Simulation summary

Q: What does scalar-relativistic MP2 give for an isolated pair of neutral Li and Lu atoms (lowest electronic state found, relative to the separate atoms) (remark: not checked against measurements)?
A: The energy relative to the separated atoms at R = 0.4 Å is 669.4 eV, the energy relative to the separated atoms at R = 0.45 Å is 479.4 eV, the energy relative to the separated atoms at R = 0.5 Å is 349.5 eV, the energy relative to the separated atoms at R = 0.6 Å is 196.4 eV, the energy relative to the separated atoms at R = 0.7 Å is 118.6 eV and the energy relative to the separated atoms at R = 0.8 Å is 75.41 eV.

Q: What does scalar-relativistic LDA give for a pair of neutral As and Os atoms in vacuum (state: lowest found, energy reference: free atoms) (remark: not checked against measurements; lacks spin-orbit coupling, which matters here)?
A: The energy relative to the separated atoms at R = 1.6 Å is 4.953 eV, the energy relative to the separated atoms at R = 1.8 Å is -2.790 eV and the energy relative to the separated atoms at R = 2 Å is -5.153 eV.

Task: estimate the scalar-relativistic ωB97M-V result for a pair of neutral As and Xe atoms in vacuum (state: lowest found, energy reference: free atoms) (remark: not checked against measurements).
Answer: energy relative to the separated atoms at R = 0.3 Å 10472.8 eV, energy relative to the separated atoms at R = 0.35 Å 7116.4 eV, energy relative to the separated atoms at R = 0.4 Å 4975.1 eV, energy relative to the separated atoms at R = 0.45 Å 3503.4 eV, energy relative to the separated atoms at R = 0.5 Å 2546.8 eV and energy relative to the separated atoms at R = 0.6 Å 1451.6 eV

Q: What does scalar-relativistic CCSD(T) give for a pair of neutral Mg and Cs atoms in vacuum (state: lowest found, energy reference: free atoms) (remark: not checked against measurements)?
A: The energy relative to the separated atoms at R = 1.8 Å is 10.92 eV, the energy relative to the separated atoms at R = 2 Å is 6.524 eV, the energy relative to the separated atoms at R = 2.2 Å is 4.141 eV, the energy relative to the separated atoms at R = 2.4 Å is 2.750 eV, the energy relative to the separated atoms at R = 2.6 Å is 1.881 eV and the energy relative to the separated atoms at R = 2.8 Å is 1.276 eV.

Task: estimate the scalar-relativistic Hartree-Fock result for a pair of neutral Kr and Lu atoms in vacuum (state: lowest found, energy reference: free atoms) (remark: not checked against measurements).
Answer: energy relative to the separated atoms at R = 0.35 Å 8750.9 eV, energy relative to the separated atoms at R = 0.4 Å 5957.8 eV, energy relative to the separated atoms at R = 0.45 Å 4197.8 eV, energy relative to the separated atoms at R = 0.5 Å 3026.2 eV, energy relative to the separated atoms at R = 0.6 Å 1593.0 eV and energy relative to the separated atoms at R = 0.7 Å 889.2 eV

Q: What does scalar-relativistic r²SCAN give for a pair of neutral Sc and Sr atoms in vacuum (state: lowest found, energy reference: free atoms) (remark: not checked against measurements)?
A: The energy relative to the separated atoms at R = 0.6 Å is 815.4 eV, the energy relative to the separated atoms at R = 0.7 Å is 505.9 eV, the energy relative to the separated atoms at R = 0.8 Å is 321.6 eV, the energy relative to the separated atoms at R = 0.9 Å is 205.8 eV, the energy relative to the separated atoms at R = 1 Å is 134.7 eV and the energy relative to the separated atoms at R = 1.1 Å is 90.39 eV.

Q: What does scalar-relativistic MP2 give for a pair of neutral Sr and Te atoms in vacuum (state: lowest found, energy reference: free atoms) (remark: not checked against measurements)?
A: The energy relative to the separated atoms at R = 0.4 Å is 5449.0 eV, the energy relative to the separated atoms at R = 0.45 Å is 3877.1 eV, the energy relative to the separated atoms at R = 0.5 Å is 2861.3 eV, the energy relative to the separated atoms at R = 0.6 Å is 1666.1 eV, the energy relative to the separated atoms at R = 0.7 Å is 1000.0 eV and the energy relative to the separated atoms at R = 0.8 Å is 605.1 eV.

Q: What does scalar-relativistic Hartree-Fock give for an isolated pair of neutral C and Ba atoms (lowest electronic state found, relative to the separate atoms) (remark: not checked against measurements)?
A: The energy relative to the separated atoms at R = 1.6 Å is 4.456 eV, the energy relative to the separated atoms at R = 1.8 Å is 1.649 eV and the energy relative to the separated atoms at R = 2 Å is -0.296 eV.